Calculated properties

Q: What does r2SCAN+rVV10 give for tetragonal Ag2InBSe4 (1 1 0) (I-4, No. 82)?
A: The surface formation energy is 0.43 J/m2.

Q: What does r2SCAN+rVV10 give for tetragonal ordered Mg0.75Zn0.25Te (0 0 1) (I-42m, No. 121)?
A: The surface formation energy is 0.62 J/m2.

Task: estimate the r²SCAN result for the (10-11) surface of Nb3GaC2 (P63/mmc).
Answer: surface formation energy 2.24 J/m2

Q: What does r²SCAN give for 6H-BaFeO3 (20-21) (P63/mmc, No. 194)?
A: The surface formation energy is 1.07 J/m2.

Task: estimate the r²SCAN result for κ-alumina (0 1 0).
Answer: surface formation energy 1.92 J/m2
When Al2O3 (phase not stated) is measured, the mean surface energy is 0.905 J/m² (face).

Task: estimate the r²SCAN result for rhombohedral Ba3Nb2O8 (01-15) (R-3, No. 148).
Answer: surface formation energy 0.56 J/m2

Task: estimate the r²SCAN result for C14 TiZn2 (10-10) (P63/mmc, No. 194).
Answer: surface formation energy 1.79 J/m2

Q: What does GGA-PBEsol give for rhombohedral Hf3O (20-25) (R-3c, No. 167)?
A: The surface formation energy is 2.31 J/m2.